First-principles data

a 6-atom Bi cluster on Si(111), with one H on each top Si atom, lowest form found, unreacted with the surface by rev-vdW-DF2 (remark: the same calculation in r2SCAN+rVV10 missed its lab check) -> binding energy per atom against free atoms (positive if bound) 2.32 eV, energy to split into adsorbed clusters of 4 and 2 atoms 1.31 eV, energy to split into adsorbed clusters of 3 and 3 atoms 2.62 eV
Ir2 cluster on freestanding monolayer MoS2 with one in 16 top S atoms missing, lowest-lying isomer found, unreacted with the support by HSE06+D3(BJ)//r²SCAN+rVV10 (remark: the same calculation in r2SCAN+rVV10 missed its lab check) -> binding energy per atom against free atoms (positive if bound) 4.90 eV